First-principles data

## HfZr2Zn3 (P4/mmm)
r²SCAN results
a-axis lattice constant: 3.305 Å
c: 9.943 Å
volumetric mass density: 8.517 g cm⁻³
⟨dNN⟩: 2.854 Å

## TiMg6O8 (Fm-3m)
r²SCAN results
calculated band-gap energy: 4.1 eV

## GeSi3C4 (P-4m2), -1.5% uniaxial strain along [001]
r²SCAN results
minimum optical phonon frequency ω_min at the Γ point (imaginary modes negative): 217.3 cm⁻¹
ε∞ (isotropic average): 6.766
n_avg (long-wavelength limit, mean over directions): 2.601

## Mg5Pd (P-62m)
r²SCAN results
volumetric mass density: 3.246 g cm⁻³
⟨dNN⟩: 2.931 Å
a-axis lattice constant: 5.290 Å
c: 4.811 Å
mean bond length between the Mg site and its 12 nearest neighbours: 3.026 Å